Simulation summary

1. SiHF3 adsorbed on Si-terminated MnP-type RhSi(011) (axes b < a < c): detailed balance with unit sticking on r2SCAN+rVV10//rev-vdW-DF2 (remark: the same calculation in rev-vdW-DF2 missed its lab check on binding energies) log10 k_des (s⁻¹) at 200 °C 12.3, log10 k_des (s⁻¹) at 300 °C 12.7, log10 k_des (s⁻¹) at 400 °C 12.9